Compound & Space group & Theory & Remark & Result \\
\hline
CsCa(CO$_3$)$_2$ & C2/c, monoclinic & r2SCAN & - & field gradient Vzz (Cs) -2.67 ×10²¹ V/m²; field gradient's asymmetry (Cs) 0.88; quadrupole coupling size (Cs) 0.222 MHz; highest NQR line (Cs) 0.044 MHz; field gradient Vzz (Ca) -1.42 ×10²¹ V/m²; field gradient's asymmetry (Ca) 0.91 \\
MoFeSn & F$\bar{4}$3m, cubic & r2SCAN & - & gap slope with pressure -0.7 meV/GPa; calculated gap slope with log volume 0.13 eV; hydrostatic bulk modulus 188 GPa \\
ZnTlSb & Pnma, orthorhombic & r2SCAN+rVV10 & - & band centre from the valence band top (filled shells, Sb 5s) -8.96 eV; electrons per atom (filled shells, Sb 5p) 4.0; band centre from the valence band top (filled shells, Sb 5p) -2.42 eV \\
ScRhPtIn & I$\bar{4}$m2, tetragonal & r2SCAN & metallic, and in good metals electrons carry most of the heat & electronic thermal conductivity by Wiedemann Franz at 300 K 85 W/(m K); bulk over shear modulus 2.23; longitudinal sound speed 4.82 km/s; transverse sound speed 2.55 km/s; mean sound speed 2.85 km/s; Debye temperature 331 K; minimum lattice thermal conductivity 0.84 W/(m K) \\
Ba$_3$SiS$_5$ & I4/mcm, tetragonal & r2SCAN+rVV10 & - & calculated least direct gap 2.53 eV \\
Ir(HF$_2$)F$_4$ & C2/m, monoclinic & r2SCAN+rVV10 & - & electron mass (at 4° from a) 14 m_e; electron mass (at 4° from the normal to the ab plane) 28 m_e; electron mass (along b) 36 m_e \\
Ba$_2$MnTiO$_6$ & R$\bar{3}$m, rhombohedral & r2SCAN+U & - & bulk over shear modulus 1.79; longitudinal sound speed 6.36 km/s; transverse sound speed 3.60 km/s; mean sound speed 4.00 km/s; Debye temperature 506 K; minimum lattice thermal conductivity 1.4 W/(m K) \\
YSi$_4$B$_{18}$C & C2/m, monoclinic & r2SCAN & - & distance to the next valence band 0.00 eV \\
C$_8$H$_{20}$Cu$_4$N$_2$O$_{18}$P$_4$ & P$\bar{1}$, triclinic & r2SCAN+rVV10 & - & bulk over shear modulus 2.13; longitudinal sound speed 4.90 km/s; transverse sound speed 2.64 km/s; mean sound speed 2.94 km/s; Debye temperature 415 K; minimum lattice thermal conductivity 1.3 W/(m K) \\
Y$_2$Co$_{12}$Si$_7$ & P$\bar{6}$, hexagonal & r2SCAN & - & shear modulus 86.8 GPa; Young's modulus 224 GPa; Poisson ratio 0.29; density 6.94 g/cm³; hydrostatic bulk modulus 178 GPa; universal anisotropy index 0.29 \\
CoRhF$_6$ & P$\bar{1}$, triclinic & r2SCAN+U & - & elastic constant (C24) 20.1 GPa; elastic constant (C25) 1.5 GPa; elastic constant (C26) 0.2 GPa; elastic constant (C34) 0.7 GPa; elastic constant (C35) -2.8 GPa; elastic constant (C36) 3.2 GPa \\
NbPdSi & Pnma, orthorhombic & r2SCAN & - & elastic constant (C11) 301 GPa; elastic constant (C12) 174 GPa; elastic constant (C13) 130 GPa; elastic constant (C22) 283 GPa; elastic constant (C23) 177 GPa; elastic constant (C33) 334 GPa \\